Simulation summary

1. Pb3ZnS3Se (R3m, rhombohedral): r2SCAN density 7.329 g/cm³, mean distance to the nearest neighbour 2.862 Å, lattice constant a 4.079 Å, lattice constant c 40.68 Å, mean distance from the Zn site to its 6 nearest neighbours 2.681 Å
2. HfWTi2Si4 (Pmm2, orthorhombic): PBEsol volume 15 Å³ per atom
3. HfSiO4 (hafnium(IV) silicate) (Cmmm, orthorhombic), (010)-plane biaxial strain: +2.4%, cell clamped out of plane: PBEsol mean electron effective mass 0.46 electron masses
4. ScHfTaO6 (P-31c, trigonal): DD-r2SCANH calculated smallest direct gap 6.016 eV
5. C5H5FIN (P2_1/m, monoclinic), at p = 4.5 GPa: mBJ calculated smallest direct gap 2.430 eV
6. Ti2CdI4 (C2/m): PBEsol (remark: doubtful: it includes the strain energy of another functional's geometry) formation energy -0.8 eV per atom
7. Cu5Si (pentacopper silicide) (P-62m, hexagonal): LDA density of states within about 0.2 eV of the Fermi level 0.315 states/eV per atom
8. Ti3CrCN (Amm2), on the lattice of Ti3MoCN: vdW-DF2 net magnetic moment 0.1 μB per atom
9. CdHfO3 (R-3): PBEsol formation energy -2.6 eV per atom
10. RuNiSi (P4/nmm): PET-OMat-S (machine-learned potential) (remark: without LO-TO splitting) highest zone-center phonon frequency 421 cm⁻¹
11. Ag12Zn3Sn (P4/mmm): OFR2 density of states within about 0.4 eV of the Fermi level 0.259 states/eV per atom
12. ordered CaHf0.25Zr0.75S3 (Pm, monoclinic): HSE06 calculated band gap 1.5 eV